rock-salt OSr (Fm-3m, cubic)
functional: HSE
calculated minimum vertical gap between the valence and conduction bands: 4.89 eV
measured: smallest direct gap = 5.79 eV (NaCl type, single crystal, 2 K, direct gap at X point)